With r2SCAN+rVV10, we obtain for Ba2RhIrSi2 [P-4m2] a Drude plasma energy ħΩ_p of 2.27 eV, a root mean square (RMS) electron velocity on the Fermi surface of 3.51 ×10⁵ m/s, an electrical resistivity times electron MFP of 35.4 ×10⁻¹⁶ Ω m², a lowest plasma frequency ωp of 1.46 eV, a largest principal plasma frequency of 2.59 eV and a product of bulk resistivity and mean free path (ρ0λ) along the optimal axis of 28.2 ×10⁻¹⁶ Ω m².